First-principles data

## unmodified HfO₂(001) in the monoclinic phase, ordered monolayer of the phosphonic acid C11H25O4P (R-PO(OH)2 → RPO3H* + H*, R = 11-hydroxyundecyl, H* on a surface anion), 3.79 molecules per nm², 1 per cell
rev-vdW-DF2 results
remark: this kind of calculation missed its lab check; such changes were mostly too negative; includes a rearrangement of the surface
work function shift ΔΦ on coating (vacuum-level step, excluding band bending): -1.52 eV

## OH-terminated α-quartz SiO₂(0001) with 9.7 geminal OH groups per nm², ordered monolayer of the aminosilane C10H17NSi (O-H* + R-SiMe2(NMe2) → O-SiMe2R* + HNMe2, R = phenyl), 1.95 molecules per nm², 2 per cell
r2SCAN+rVV10 on rev-vdW-DF2 geometries results
remark: this kind of calculation missed its lab check; such changes were mostly too negative
work function shift ΔΦ on coating (vacuum-level step, excluding band bending): -0.92 eV

## clean α-Al₂O₃(0001) surface, ordered monolayer of the alcohol C8H18O (R-OH → RO* + H*, R = octyl, H* on a surface anion), 2.56 molecules per nm², 1 per cell
r2SCAN+rVV10 on rev-vdW-DF2 geometries results
remark: this kind of calculation missed its lab check; such changes were mostly too negative
work function shift ΔΦ on coating (vacuum-level step, excluding band bending): 1.14 eV

## hydrogen-terminated silicon (100) 2×1 surface with one hydrogen atom on every dimer atom, ordered monolayer of the alkene C4H8 (Si-H* + R-CH=CH2 → Si-CH2CH2R*, R = ethyl), 3.38 molecules per nm², 2 per cell
r2SCAN+rVV10 on rev-vdW-DF2 geometries results
remark: this kind of calculation missed its lab check; such changes were mostly too negative
work function shift ΔΦ on coating (vacuum-level step, excluding band bending): -0.68 eV

## pristine (0001) facet of Ru, ordered monolayer of the alkyne C14H26 (R-C≡CH → RCC* + ½ H2, R = dodecyl), 4.54 molecules per nm², 2 per cell
rev-vdW-DF2 results
remark: this kind of calculation missed its lab check; such changes were mostly too negative
ΔWF upon coating: -1.42 eV

## pristine (110) facet of W, ordered monolayer of the alkyne C8H6 (R-C≡CH → RCC* + ½ H2, R = phenyl), 4.72 molecules per nm², 2 per cell
BEEF-vdW on rev-vdW-DF2 geometries results
remark: this kind of calculation missed its lab check; such changes were mostly too negative
ΔWF upon coating: -0.97 eV

## pristine (110) facet of Ta, ordered monolayer of the phosphonic acid C12H27O3P (R-PO(OH)2 → RPO3H* + ½ H2, R = dodecyl), 4.35 molecules per nm², 1 per cell
rev-vdW-DF2 results
remark: this kind of calculation missed its lab check; such changes were mostly too negative
ΔWF upon coating: -2.46 eV

## bare wurtzite ZnO(10-10), ordered monolayer of the thiol C4H10S (R-SH → RS* + H*, R = butyl, H* on a surface anion), 4.47 molecules per nm², 3 per cell
BEEF-vdW on rev-vdW-DF2 geometries results
remark: this kind of calculation missed its lab check; such changes were mostly too negative
work function shift ΔΦ on coating (vacuum-level step, excluding band bending): -0.58 eV

## pristine (100) facet of Cu, ordered monolayer of the carboxylic acid C19H38O2 (R-COOH → RCOO* + ½ H2, R = octadecyl), 5.26 molecules per nm², 2 per cell
BEEF-vdW on rev-vdW-DF2 geometries results
remark: this kind of calculation missed its lab check; such changes were mostly too negative
ΔWF upon coating: -0.62 eV

## β-Si3N4(0001) with 6.0 OH and 6.0 NH per nm², ordered monolayer of the silanetriol C12H28O3Si (O-H* + R-Si(OH)3 → O-Si(OH)2R* + H2O, R = dodecyl), 2 molecules per nm², 1 per cell
BEEF-vdW on rev-vdW-DF2 geometries results
remark: this kind of calculation missed its lab check; such changes were mostly too negative; the silanes aren't cross-linked
work function shift ΔΦ on coating (vacuum-level step, excluding band bending): -1.40 eV

## pristine Cu₂O(111), ordered monolayer of the thiol C2H6S (R-SH → RS* + H*, R = ethyl, H* on a surface anion), 3.23 molecules per nm², 1 per cell
BEEF-vdW on rev-vdW-DF2 geometries results
remark: this kind of calculation missed its lab check; such changes were mostly too negative; a non-stoichiometric surface may be more stable; includes a rearrangement of the surface
work function shift ΔΦ on coating (vacuum-level step, excluding band bending): -0.70 eV

## pristine (111) facet of Au, ordered monolayer of the thiol C6HF5S (R-SH → RS* + ½ H2, R = pentafluorophenyl), 3.92 molecules per nm², 2 per cell
BEEF-vdW on rev-vdW-DF2 geometries results
remark: this kind of calculation missed its lab check; without the metal adatoms that real thiolates bind; such changes were mostly too negative; without the herringbone reconstruction
ΔWF upon coating: 0.59 eV

## hydrogen-terminated germanium (100) 2×1 surface with one hydrogen atom on every dimer atom, ordered monolayer of the alkene C13H26 (Ge-H* + R-CH=CH2 → Ge-CH2CH2R*, R = undecyl), 3.13 molecules per nm², 1 per cell
BEEF-vdW on rev-vdW-DF2 geometries results
remark: this kind of calculation missed its lab check; such changes were mostly too negative
work function shift ΔΦ on coating (vacuum-level step, excluding band bending): -0.61 eV

## pristine (110) facet of Mo, ordered monolayer of the thiol C10H5F17S (R-SH → RS* + ½ H2, R = 1H,1H,2H,2H-perfluorodecyl), 3.58 molecules per nm², 1 per cell
r2SCAN+rVV10 on rev-vdW-DF2 geometries results
remark: this kind of calculation missed its lab check; such changes were mostly too negative
ΔWF upon coating: -0.11 eV

## clean anatase TiO₂(101) surface, ordered monolayer of the amine C12H27N (R-NH2 → RNH2*, R = dodecyl), 2.58 molecules per nm², 1 per cell
rev-vdW-DF2 results
remark: this kind of calculation missed its lab check; such changes were mostly too negative
work function shift ΔΦ on coating (vacuum-level step, excluding band bending): -1.83 eV

## unmodified ZrO₂(1̄11) in the monoclinic phase, ordered monolayer of the phosphonic acid C8H19O3P (R-PO(OH)2 → RPO3H* + H*, R = octyl, H* on a surface anion), 2.25 molecules per nm², 1 per cell
rev-vdW-DF2 results
remark: this kind of calculation missed its lab check; such changes were mostly too negative; protons moved, so the layer isn't quite the equation's product
work function shift ΔΦ on coating (vacuum-level step, excluding band bending): -1.10 eV

## pristine (0001) facet of Co, ordered monolayer of the phosphonic acid C4H11O3P (R-PO(OH)2 → RPO3* + H2, R = butyl), 3.17 molecules per nm², 1 per cell
r2SCAN+rVV10 on rev-vdW-DF2 geometries results
remark: this kind of calculation missed its lab check; such changes were mostly too negative
ΔWF upon coating: -1.39 eV

## pristine (111) facet of Ag, ordered monolayer of the thiol C4H10S (R-SH → RS* + ½ H2, R = butyl), 3.97 molecules per nm², 2 per cell
optB88-vdW on rev-vdW-DF2 geometries results
remark: this kind of calculation missed its lab check; without the metal adatoms that real thiolates bind; such changes were mostly too negative; noisy by about 0.05 eV
ΔWF upon coating: -0.54 eV

## unmodified WO₃(001) in the monoclinic phase, ordered monolayer of the carboxylic acid C9H18O2 (R-COOH → RCOO* + H*, R = octyl, H* on a surface anion), 1.84 molecules per nm², 1 per cell
optB88-vdW on rev-vdW-DF2 geometries results
remark: this kind of calculation missed its lab check; such changes were mostly too negative; protons moved, so the layer isn't quite the equation's product
work function shift ΔΦ on coating (vacuum-level step, excluding band bending): -1.29 eV

## 4H-SiC(0001), with one OH on each top Si atom, ordered monolayer of the silanetriol C12H28O3Si (O-H* + R-Si(OH)3 → O-Si(OH)2R* + H2O, R = dodecyl), 3.49 molecules per nm², 2 per cell
optB88-vdW on rev-vdW-DF2 geometries results
remark: this kind of calculation missed its lab check; on the hexagonally stacked one of this polytype's two terraces; such changes were mostly too negative; the silanes aren't cross-linked
work function shift ΔΦ on coating (vacuum-level step, excluding band bending): 0.99 eV

## pristine TiN(100), ordered monolayer of the phosphonic acid C11H25O3P (R-PO(OH)2 → RPO3H* + ½ H2, R = undecyl), 4.48 molecules per nm², 2 per cell
optB88-vdW on rev-vdW-DF2 geometries results
remark: this kind of calculation missed its lab check; such changes were mostly too negative; noisy by about 0.05 eV
ΔWF upon coating: 0.42 eV